Calculated properties

| Crystal | System | Method | Remark | Result |
|---|---|---|---|---|
| α-cristobalite SiO2(101) surface with 4.9 single silanol groups per nm² | C atom (in a molecule with no bond to the surface; bonded to H, 2 C and Mo; one of 12 alike) of intact adsorbed Mo(C6H6)2, adsorption density 0.61 nm⁻² | r2SCAN+rVV10 | - | bond length d(C-H) 1.08 Å; C-C bond length (min) 1.41 Å; longest C-C bond distance 1.42 Å; bond length d(C-Mo) 2.29 Å; height relative to the topmost heavy atom of the surface before adsorption 3.8 Å |
| bare Al(111) | C atom (bonded to 3 H and N; one of 4 alike) of intact adsorbed SiMe2(NMe2)2, coverage 0.91 per nm² | r2SCAN+rVV10 | - | bond length d(C-H) 1.09 Å; bond length d(C-N) 1.49 Å; height relative to the topmost heavy atom of the surface before adsorption 3.3 Å |
| dimerized Si(100) (2×1) with a monolayer of H, one on each dimer atom | C atom (in C5H12CuNO; bonded to H, O and 2 C) of the adsorbed product of the step Si-H* + Cu(dmap)2 → Si-Cu(dmap)* + Hdmap (dmap = 1-dimethylamino-2-propoxo), adsorption density 0.85 nm⁻² | r2SCAN+rVV10 | the product may have lower forms | bond length d(C-H) 1.11 Å; bond length d(C-O) 1.39 Å; length of the C–C bond 1.53 Å; height relative to the topmost heavy atom of the surface before adsorption 3.0 Å |
| dimerized Ge(100) (2×1) fully covered by OH/H pairs, one per dimer, with the OH groups in line along one side of the row | C atom (in C2H6Ga; bonded to 3 H and Ga; one of 2 alike) of the adsorbed product of the step O-H* + GaMe3 → O-GaMe2* + CH4, adsorption density 0.78 nm⁻² | r2SCAN+rVV10 | the product may have lower forms | bond length d(C-H) 1.09 Å; bond length d(C-Ga) 1.95 Å; height relative to the topmost heavy atom of the surface before adsorption 2.0 Å |
| bare Mo(110) | C atom (in C10H24N3W; bonded to 3 H and C; one of 6 alike) of reacted W(NtBu)2(NMe2)2 (split into C10H24N3W (on Mo) and C2H6N (on Mo)), coverage 0.65 per nm² | r2SCAN+rVV10 | other products may be lower | bond length d(C-H) 1.09 Å; length of the C–C bond 1.53 Å; height relative to the topmost heavy atom of the surface before adsorption 4.7 Å |
| clean Ru(0001) surface | C atom (bonded to H, 2 C and Ru, and to Ru of the surface) of intact adsorbed RuCp2, adsorption density 0.99 nm⁻² | r2SCAN+rVV10 | partly dissociated, with a bond stretched by over 18% | bond length d(C-H) 1.13 Å; length of the C–C bond 1.49 Å; bond length d(C-Ru) 2.40 Å; carbon–ruthenium bond distance to the surface 2.14 Å; height relative to the topmost heavy atom of the surface before adsorption 2.1 Å |
| hydroxylated anatase TiO2(001), with 4.7 terminal OH per nm² | C atom (bonded to 2 H and 2 C; one of 2 alike) of intact adsorbed BuNH2, coverage 0.78 per nm² | r2SCAN+rVV10 | the real surface's full reconstruction is left out; at best metastable, as a reacted form is lower | bond length d(C-H) 1.10 Å; length of the C–C bond 1.52 Å; height relative to the topmost heavy atom of the surface before adsorption 2.7 Å |